Simulation summary

crystal  system  functional  remark  result
hydroxylated monoclinic ZrO$_{2}$($\bar{1}$11) surface (4.5 bridging OH/nm²)  surface Zr atom (bonded to 6 O, and to Cl of the adsorbate; 1.6 Å below the adsorbate-free surface's top heavy atom; one of 2 alike) beside reacted SiHCl3 (split into Cl2HSi (on O and Zr) and Cl (on Zr)), surface concentration Γ = 0.75 nm⁻²  r2SCAN ΔSCF on r2SCAN+rVV10 geometries  its lab check passed, but had no case like this; other products may be lower; less sure for a transition metal in a compound  core-level Zr 3d5/2 binding-energy shift (relative to the substrate's own line) 0.16 eV; initial-state part of the Zr 3d5/2 shift (relative to the substrate's own line) 0.11 eV; final-state (screening) part of the Zr 3d5/2 shift (relative to the substrate's own line) 0.05 eV
non-crystalline SiO$_{2}$ carrying 4.1 OH per nm² of surface  Zr atom (in a molecule with no bond to the surface; bonded to 4 N) of intact adsorbed Zr(NEtMe)4, surface concentration Γ = 0.69 nm⁻²  PBEsol ΔSCF on r2SCAN+rVV10 geometries  not checked against measurements; one small patch, and a learned potential made the glass; the surface is metastable, as it has a lower form; at best metastable, as a reacted form is lower; less sure for a transition metal in a compound  core-level Zr 3d5/2 binding-energy shift (relative to Zr bonded to 4 N in gaseous Zr(NEtMe)4) 0.82 eV